r2SCAN ΔSCF gives an In atom (neighbours O at 2.11, 2.12, 2.17, 2.21 and 2.31 Å; H at 1.91 Å; nearest metal Ga at 3.27 Å; 1.92 Å from the defect) at interstitial H (charge -1; as H on metal; nearest metals In at 1.9 Å, In at 2.0 Å, Zn at 2.2 Å, Ga at 3.2 Å and Zn at 3.3 Å) in reduced-density amorphous InGaZnO4 (ρ = 5.53 g cm⁻³) (remark: not checked against measurements; a learned potential made the glass; usually not the lowest form at this charge; without the cell's charged background, about 0.2 eV higher per unit of positive charge) an In 3d XPS binding energy shift vs. the mean over In atoms in the defect-free film of -0.36 eV.

one-shot HSE06 on r2SCAN+rVV10 orbitals and geometries gives a free-standing (100) slab of tetragonal (P42/nmc) HfO2 with 8 cation layers (indexed in a 3.6 × 3.6 × 5.2 Å basis, double-sided H2O adsorption, 1 per side per 37 Å² cell) (remark: the same calculation in r2SCAN+rVV10 missed its lab check; it may have no barrier to the lower form; rough, as the bare film leaves this phase; only metastable) an adsorption energy per H2O relative to the bare film (negative if favorable) of -1.249 eV.

r2SCAN on HSE06 geometries gives P_Si-O_i in α-quartz silicon dioxide (P3_221) (charge 0, spin 1/2, about C2 symmetry, nucleus: Si with 4 O at 1.60 to 1.64 Å, 4.04 Å from the atom with the most spin, mean of 2 alike) an integrated spin magnetization in the atom's Voronoi volume of 0.000 electrons.

r2SCAN+rVV10 gives the band of the symmetric C-H stretch of CH3 bonded to O (one mode per cell) at the reacting site before the step OMe* + H* → MeOH (earlier: MeOH dissociates at a bond to H) on uncovered (0001) face of ruthenium (1.0 nm² surface cell) an average interatomic distance in the bonds that stretch of 1.093 Å and a bond-projected interatomic force constant in Cartesian coordinates of 29.9 eV/Å².

GGA-PBEsol gives interstitial O at the Σ9 (114)[1-10] symmetric tilt grain boundary in bcc Mo (one O atom per 0.21 nm² of boundary, pulled along its normal at 0 K with the lateral lattice held, 36-site bicrystal 4.5 Å across at its narrowest with boundaries 14 Å apart, strain counted from the clean bicrystal's length, tension positive) (remark: not fully relaxed) a normal stress at 15% strain of 14.6 GPa.